Crystal & Method & Remark & Allen-Feldman thermal conductivity at 300 K [W/(m K)] & Thermal diffusivity at 300 K [mm²/s] \\
\hline
amorphous Si83Zr12La5 oxide & r²SCAN+rVV10 & a learned potential made the glass; this method failed its lab check; its conductivities tend to be low & 0.790 & 0.453 \\